RPBE//r2SCAN+rVV10 run on GaAs(110) + 5.9 Br/nm² (adsorbed on the bare surface), reaction 1/2 Br2(g) → Br(surface), in-plane supercell area: 1.35 nm2 (remark: r2SCAN+rVV10 missed its lab check on metals; a rebuilt layer, which a real surface needn't reach) finished: average ΔE of reaction over the coverage range from zero to the present coverage = -1.20 eV, mean ΔE_rxn from 4.4 nm⁻² up to this coverage = -1.38 eV